## HfN3VZr (space group #186)
PET-OMat-S (machine-learned potential) results
C44: 78.82 GPa
polycrystalline Poisson's ratio ν (Hill average): 0.308
polycrystalline P-wave velocity: 6.742 km s⁻¹
transverse sound velocity vt of the polycrystalline aggregate: 3.551 km s⁻¹
elastic-constant Debye temperature TD: 534.8 K

## BaCuGa2 (space group #166)
DFT-PBEsol results
formation energy from the elements: -0.3 eV per atom

## BiNa2Te4Y (space group #10)
mTASK results
remark: doubtful
conduction-band effective mass: 0.30 m₀

## AuZn (space group P-6m2), on the lattice of AuAl
HSE12s results
DOS within ~0.2 eV of EF: 0.339 states/eV per atom

## Al2AsGaP2 (space group #119), +1.5% strain applied along the [110] axis
PBEsol+D3 results
mean atomic volume: 21 A^3/atom

## Al2Au3Ta (space group #123)
DFT-PBEsol results
minimum optical phonon frequency ω_min at the Γ point (imaginary modes negative): 36.93 cm^-1
phonon-limited in-plane resistivity ρab at room temperature: 16.64 μΩ-cm
phonon-limited resistivity along the c axis at room temperature: 23.47 μΩ-cm
mean free path of electrons at room temperature: 7.433 nm

## InRb2S4Sc (space group #10)
DFT-r2SCAN results
calculated band-gap energy: 1.8 eV

## CCo3Pd (space group #221)
DFT (LDA) results
mean atomic volume: 10 A^3/atom